Within r²SCAN+rVV10, K2PuSnS4 (space group P2/m, #10) is found to have a hole effective mass along [100] of 0.96 m0 and a b-axis hole effective mass of 2.6 m0.
MgFe4(PO4)4 (space group P1) was studied in r²SCAN+U shifted to the HSE06 gap, where its principal refractive index at 589 nm (41° from a) equals 1.66, its refractive index at 589 nm nearly normal to the ac plane equals 1.69 and its n (λ = 589 nm, E at 36° to c) equals 1.75.
Within DFT-r2SCAN, Y6RhIn2 (space group P-62m, #189) is found to have a nearest-neighbour Y–Rh distance of 2.84 Å and a nearest-neighbour Y–In distance of 3.28 Å.
Within DFT-r2SCAN, V2W3Al (space group C2/m, #12) is found to have an orbital-resolved DOS at E_F for V 3d (eV⁻¹ per V atom) of 0.98, an orbital-resolved DOS at E_F for W 5d (eV⁻¹ per W atom) of 0.50 and an orbital-resolved DOS at E_F for Al 3p (eV⁻¹ per Al atom) of 0.24.